Ba2In15Sn2 (space group R-3m); r2SCAN; volume: 29 Å³/atom